First-principles data

Compound & Symmetry & Case & Method & Remark & Result \\
\hline
wurtzite GaN & - & substitutional As impurity at the N site paired with a substitutional B impurity at the Ga site, charge +1, spin 1/2, about Cs symmetry, nucleus: B with 3 N at 1.57 Å and 1 As at 2.22 Å, part of the defect, 2.22 Å from the atom with the most spin & HSE & - & boron-11 quadrupole coupling constant (QCC) 2.41 MHz; EFG asymmetry parameter η 0.02; ∫(ρ↑ − ρ↓) dV over the atom's Voronoi cell 0.075 electrons; s-projected spin magnetization within the atom's PAW sphere -0.002 electrons; l = 1 component of the spin population in the atom's PAW sphere 0.022 electrons \\
h-BN & P6_3/mmc, No. 194 & substitutional C impurity at the B site paired with a substitutional Si impurity at the B site, at the measured lattice, charge +1, spin 1/2, about C1 symmetry, nucleus: B with 3 N at 1.43 to 1.46 Å, 2.64 Å from the atom with the most spin & r²SCAN on HSE06 geometries & - & boron-11 quadrupole coupling constant (QCC) 3.70 MHz; ∫(ρ↑ − ρ↓) dV over the atom's Voronoi cell 0.007 electrons \\
C & Fd-3m, No. 227 & Al substitutional paired with a B substitutional, charge -1, spin 1/2, about C3v symmetry, nucleus: B with 3 C at 1.54 Å and 1 Al at 1.86 Å, part of the defect and with the most spin & r²SCAN on HSE06 geometries & - & boron-11 quadrupole coupling constant (QCC) 1.07 MHz; ∫(ρ↑ − ρ↓) dV over the atom's Voronoi cell 0.465 electrons \\
periclase (MgO) & - & substitutional B impurity at the Mg site paired with a substitutional Ti impurity at the Mg site, charge -1, spin 1, about Cs symmetry, nucleus: B with 1 O at 1.35 Å, 1 Ti at 2.17 Å and 2 Mg at 2.51 Å, part of the defect, 2.17 Å from the atom with the most spin & r²SCAN on HSE06 geometries & the sign means little, as η is near 1 & boron-11 quadrupole coupling constant (QCC) -2.69 MHz \\
3C-SiC & F-43m & B on C's site next to B on C's site, 3C polytype, charge +1, spin 1/2, about Cs symmetry, nucleus: B with 4 Si at 1.94 to 2.14 Å, part of the defect and with the most spin, mean of 2 alike & r²SCAN on HSE06 geometries & probably depends on the cell's size & boron-11 quadrupole coupling constant (QCC) 2.76 MHz; ∫(ρ↑ − ρ↓) dV over the atom's Voronoi cell 0.102 electrons \\